DFT results

DFT-LDA run on CuAuAl2S4 (I-4), at 2 GPa finished: hole effective mass (harmonic mean over directions) = 0.730 m0